{"compound": "SiH4 adsorbed on Ru(10-15) precovered with 5.9 Si per nm²", "system": "1.35 nm² cell", "method": "rev-vdW-DF2", "remark": "this method missed its lab check on clean surfaces; it may split as it lands", "adsorption energy E_ads (negative = bound) [eV]": -1.93}
{"compound": "hydroxylated α-Al2O3(0001), with 15.3 bridging OH per nm²", "system": "C atom (in a molecule with no bond to the surface; bonded to 3 H and C) of intact adsorbed HexSH, coverage 0.73 per nm²", "method": "r2SCAN on r2SCAN+rVV10 geometries", "Q_Bader of C (ground state) [e]": 0.03, "Bader charge on core-ionised C, counting the hole's positive charge [e]": -1.09, "ΔN_Bader of the adsorbate (core-hole state minus ground state, overestimates charge transfer)": 0.06}
{"compound": "amorphous InGaZnO_x (In/Ga/Zn molar ratio 1/1/4)", "system": "O atom (bonded to 1 In and 3 Zn; 2.76 Å from the defect) at an O vacancy (charge 0; the missing O was bonded to 1 In and 3 Zn; nearest metals Zn at 1.5 Å, Zn at 1.6 Å, Zn at 1.6 Å, In at 2.4 Å and Zn at 3.6 Å)", "method": "HSE06 on r2SCAN geometries", "remark": "such values missed their lab check; a learned potential made the glass", "¹⁷O quadrupolar coupling constant C_Q [MHz]": 4.23}
{"compound": "carbon", "space_group": "Fd-3m", "system": "interstitial lithium atom at a 30° Shockley partial dislocation, Burgers vector 1/6⟨112⟩, line along ⟨110⟩, glide plane (111), core structure: glide set, with its core atoms paired along the line, one defect per 10.1 Å of line", "method": "r2SCAN meta-GGA", "remark": "this method missed its lab check in Si", "defect–dislocation interaction energy, attraction counted as positive, Fermi energy 0.07 eV above the valence band edge [eV]": 2.80, "defect–dislocation interaction energy, attraction counted as positive, Fermi energy 4.16 eV above the valence band edge [eV]": 5.01}
{"compound": "amorphous InGaZnO_x (In/Ga/Zn molar ratio 1/3/2)", "system": "Ga atom (bonded to 4 O; 3.79 Å from the defect) at an O vacancy (charge +2; the missing O was bonded to 2 Ga; nearest metals Ga at 1.6 Å, Ga at 2.7 Å, Zn at 2.8 Å, Ga at 3.1 Å and In at 3.5 Å)", "method": "HSE06 on r2SCAN geometries", "remark": "such values missed their lab check; a learned potential made the glass; includes a lasting rearrangement of the glass", "gallium-71 quadrupolar coupling C_Q [MHz]": 9.3}
{"compound": "monoclinic hafnium oxide", "system": "H_{i}–S_{O}, on the O site with 3 Hf neighbours at a mean 2.08 Å, net spin 1 μB at charge 0 and 0 μB at charge -1", "method": "DD-r2SCAN", "remark": "one charge is never the lowest (negative U); the host also self-traps holes; such values missed their lab check", "vertical emission energy for radiative hole capture at charge state -1 [eV]": 1.68, "vertical photoionization energy for hole emission from charge state 0 [eV]": 5.21}
{"compound": "wurtzite AlN", "space_group": "P63mc", "system": "O on N's site next to Y on Al's site, charge 0, spin 1/2, about C1 symmetry, nucleus: Al with 4 N at 1.85 to 1.90 Å, 5.37 Å from the atom with the most spin", "method": "HSE06 hybrid DFT", "remark": "this charge is never the stable one; the isotropic part lacks core polarization", "²⁷Al isotropic hyperfine coupling constant [MHz]": 14.2, "axial part b of the aluminum-27 hyperfine interaction (A∥ = A_iso + 2b) [MHz]": 0.73}
{"compound": "ordered In0.25Al0.75As", "space_group": "P-43m", "system": "Zr_{Al} defect, an ordered alloy", "method": "HSE06 hybrid DFT", "remark": "less sure for a partly filled d or f shell; this method missed its lab check", "(+1/0) CTL above the VBM [eV]": 1.33, "(+1/0) CTL below the CBM [eV]": 0.82}
{"compound": "solid molybdenum formation via MoBr4(g) + 3/2 H2(g) → Mo(s) + 1/2 Br2(g) + 3 HBr(g)", "method": "rev-vdW-DF2", "remark": "this method missed its lab check, putting depositions too far uphill", "reaction energy (electronic) [eV]": 1.26, "thermodynamic driving force as ΔG of reaction at 200 °C, each gas at 1 bar [eV]": 0.66, "thermodynamic driving force as ΔG of reaction at 300 °C, each gas at 1 bar [eV]": 0.54, "thermodynamic driving force as ΔG of reaction at 400 °C, each gas at 1 bar [eV]": 0.42}
{"compound": "amorphous InGaZnO_x (In/Ga/Zn molar ratio 2/1/1)", "system": "In atom (neighbours O at 2.04, 2.10, 2.13, 2.16 and 2.23 Å; nearest metal In at 3.04 Å; 4.28 Å from the defect) at an O vacancy (charge +1; the missing O was bonded to 2 In, 1 Ga and 1 Zn; nearest metals Ga at 2.2 Å, Zn at 2.2 Å, In at 2.4 Å, In at 2.7 Å and In at 3.2 Å)", "method": "LAK on r2SCAN geometries", "remark": "a learned potential made the glass; this form is never the stable one in HSE06", "site-projected s spin magnetisation (PAW sphere) [electrons]": 0.001, "l = 1 projected spin population in the atom's PAW augmentation sphere [electrons]": 0.000, "net spin of d character in the atom's projector augmented-wave sphere [electrons]": 0.000}
{"compound": "a-SiO2 with 4.1 OH/nm²", "system": "etch step (*O)2Si(OH)2 + HF(g) → (*O)SiF(OH)2 + *OH (HF breaking the Si-O back bond, with a neighbouring group of the surface as the proton's relay), at a site where one Si atom starts bonded to O at 1.60, O at 1.63, O at 1.64, O at 1.64 Å, 1.45 nm² cell", "method": "RPBE//r2SCAN+rVV10", "remark": "r2SCAN+rVV10 missed its lab check on barriers; one patch of a glass that a learned potential made; one site of one small amorphous model; the surface is metastable, as it has a lower form", "activation energy from the adsorbed state [eV]": 2.28}
{"compound": "MgO", "space_group": "Fm-3m", "system": "Tc on Mg's site, charge +2, spin 3/2, about Oh symmetry, nucleus: Mg with 6 O at 2.05 to 2.15 Å, 3.04 Å from the atom with the most spin, mean of 12 alike", "method": "PBEsol on HSE06 geometries", "²⁵Mg nuclear quadrupole coupling constant [MHz]": -2.07, "site spin magnetisation (Voronoi-cell integration) [electrons]": 0.004}
{"compound": "Al3Hf", "space_group": "I4/mmm", "system": "free-standing (112) nanofilm (thickness 0.7 nm), D022 structure, 3 atomic layers, 300 K, current along [11-1]", "method": "PBEsol + non-self-consistent spin-orbit coupling on rescaled r2SCAN geometries", "remark": "not checked against measurements", "width-normalized ballistic conductance at ΔE_F = -0.2 eV [G₀/nm]": 3.80, "width-normalized ballistic conductance at ΔE_F = -0.1 eV [G₀/nm]": 3.98, "width-normalized ballistic conductance at ΔE_F = +0.1 eV [G₀/nm]": 3.74, "width-normalized ballistic conductance at ΔE_F = +0.2 eV [G₀/nm]": 4.33}
{"compound": "non-crystalline TiO2", "system": "one triplet O2 molecule, at one cell's bottleneck, in a ring of 5 Ti and 5 O atoms, centred 1.63 Å from the nearest atom of the undisturbed glass, closest contact O to O 2.26 Å", "method": "rev-vdW-DF2 on r2SCAN+rVV10 geometries", "remark": "not checked against measurements; a learned potential made the glass; bonds of the glass change; the search can miss sites where the gas takes an electron or reacts", "permeation barrier (highest point on the lowest-barrier path through the glass, relative to the free gas) [eV]": 2.56, "migration barrier from the lowest-energy site to the highest saddle point on the most favorable path through the glass [eV]": 2.34}
{"compound": "fluorinated hexagonal La2O3(0001) with F in a reconstructed form, after substituting 2 F for each of 1.7 O per nm²", "system": "1.20 nm² cell", "method": "r2SCAN+rVV10", "ΔV_vac relative to the unmodified surface, referenced to the bulk-like potential in the slab interior [eV]": 0.32}
{"compound": "amorphous In-Zn oxide (In:Zn = 1:1)", "system": "O atom (bonded to 2 In and 2 Zn; 3.67 Å from the defect) at an O vacancy (charge +2; the missing O was bonded to 2 In and 2 Zn; nearest metals Zn at 2.1 Å, Zn at 2.2 Å, In at 2.3 Å, In at 2.8 Å and In at 3.3 Å)", "method": "r2SCAN meta-GGA", "remark": "such values missed their lab check; a learned potential made the glass", "¹⁷O quadrupolar coupling constant C_Q [MHz]": 1.50, "electric field gradient asymmetry parameter": 0.79}